Q: What does DFT-PBEsol give for the (110) surface of Rh3Cu4 [I4/mmm] (9.4 Å film)?
A: The DOS within ~0.2 eV of EF is 1.323 states/eV per atom.

Task: estimate the vdW-DF-C09 result for the (110) facet of RhCu4Al5 [P4/m] (slab thickness = 13.9 Å) (remark: doubtful).
Answer: DOS within ~0.2 eV of EF 0.312 states/eV per atom

Task: estimate the DFT-HSE06 result for the (11-20) facet of Pt2Zn4AlSi [P-6m2] (slab thickness = 6.3 Å).
Answer: DOS within ~0.2 eV of EF 0.304 states/eV per atom

Q: What does DFT-HSE06 give for SrNbO3 [R-3c]?
A: The DOS within ~0.2 eV of EF is 0.233 states/eV per atom.

Task: estimate the DFT-HSE06 result for the (100) facet of CsK2Au2 [Cmc21] (slab thickness = 10.3 Å).
Answer: DOS within ~0.2 eV of EF 0.444 states/eV per atom

Q: What does DFT-PBEsol give for V3Mo2Ru [P4/mmm]?
A: The DOS within ~0.2 eV of EF is 0.699 states/eV per atom.

Q: What does DFT-HSE06 give for the (10-11) facet of HfNi6Ge6 [P6/mmm] (slab thickness = 3.8 Å)?
A: The DOS within ~0.2 eV of EF is 0.625 states/eV per atom.

Task: estimate the DFT-HSE06 result for the (001) surface of NbMoSi [Pnma] (8.0 Å film).
Answer: DOS within ~0.2 eV of EF 0.537 states/eV per atom

Task: estimate the DFT-HSE06 result for the (100) facet of TiPSe [Immm] (slab thickness = 10.0 Å).
Answer: DOS within ~0.2 eV of EF 0.175 states/eV per atom

Task: estimate the DFT-r2SCAN result for the (110) surface of Pt4AuCu [P4/mmm] (7.8 Å film).
Answer: DOS within ~0.2 eV of EF 1.046 states/eV per atom

Q: What does r2SCAN+SOC give for the (101) facet of AuAg2S2 [I4/mmm] (slab thickness = 7.2 Å)?
A: The DOS within ~0.2 eV of EF is 0.508 states/eV per atom.

Task: estimate the DFT-PBEsol result for the (110) facet of Mo5Ir4Rh [P4/mmm] (slab thickness = 7.7 Å).
Answer: DOS within ~0.2 eV of EF 1.007 states/eV per atom

Task: estimate the optB88-vdW result for the (100) facet of LaRh2P2 [I4/mmm] (slab thickness = 8.3 Å).
Answer: DOS within ~0.2 eV of EF 0.601 states/eV per atom

Task: estimate the DFT-HSE06 result for the (110) facet of Mg4AgGa5 [P4/mmm] (slab thickness = 8.5 Å).
Answer: DOS within ~0.2 eV of EF 0.336 states/eV per atom

Task: estimate the DFT (LDA) result for the (0001) facet of 9R Cu (slab thickness = 12.4 Å).
Answer: DOS within ~0.2 eV of EF 0.321 states/eV per atom

Q: What does AM05 give for the (100) facet of Ta2WB2 [P4/mbm] (slab thickness = 15.2 Å)?
A: The DOS within ~0.2 eV of EF is 0.415 states/eV per atom.

Q: What does MS1 give for a (100) film of ScHfSn (about 8 Å thick ({110} on the underlying tetragonal axes), with Lu for the outermost Sc)?
A: The DOS within ~0.2 eV of EF is 0.899 states/eV per atom.

Q: What does DFT (LDA) give for a two-dimensional structure of GeSbTe3 [R3m] (3-layer)?
A: The DOS within ~0.2 eV of EF is 0.540 states/eV per atom.

Task: estimate the r2SCAN+SOC result for the (001) facet of ScGe [I41/amd] (slab thickness = 10.0 Å).
Answer: DOS within ~0.2 eV of EF 0.734 states/eV per atom

Task: estimate the r2SCAN+SOC result for the (101) surface of Au2Sn [I4/mmm] (17.0 Å film).
Answer: DOS within ~0.2 eV of EF 0.338 states/eV per atom

Q: What does HSEsol give for Pd2CuSn4 [R-3m]?
A: The DOS within ~0.2 eV of EF is 0.309 states/eV per atom.

Q: What does DFT-r2SCAN give for the (001) surface of Hf2Mo2C3 [C2/m] (10.4 Å film)?
A: The DOS within ~0.2 eV of EF is 0.532 states/eV per atom.

Task: estimate the WC result for the (100) surface of ZrNi2Si2 [P4/nmm] (7.6 Å film).
Answer: DOS within ~0.2 eV of EF 0.603 states/eV per atom

Task: estimate the HISS result for the (110) facet of MgHfZrPd [P4mm] (slab thickness = 13.8 Å).
Answer: DOS within ~0.2 eV of EF 0.602 states/eV per atom